Simulation summary

[PET-MAD-S 1.6+D3(BJ) (machine-learned potential)] rhombohedral Cs3 F4 In1 (space group R3m): volume per atom = 26.1 Å^3/atom
[HSE06] monoclinic Al1 Cu4 Pt2 (space group Cm): volume per atom = 13.5 Å^3/atom
[PET-OMat-S (machine-learned potential)] orthorhombic N6 W1 Zr3 (space group Cmc2_1): volume per atom = 12.6 Å^3/atom
[r2SCAN] hexagonal Ni1 Si1 Ta1 (space group P-62m): volume per atom = 13.3 Å^3/atom
[SevenNet-0+D3(BJ) (machine-learned potential)] tetragonal Ca2 Cl2 F1 H1 (space group P-4m2): volume per atom = 16.7 Å^3/atom
[PBEsol] IrCo2Al4 (space group R-3m): volume per atom = 13.3 Å^3/atom
[MS0] tetragonal Ag1 O2 S1 Tl5 (space group P4/mmm): volume per atom = 28.1 Å^3/atom
[PBEsol] orthorhombic Hg1 S3 Zn2 (space group Fdd2): volume per atom = 21.1 Å^3/atom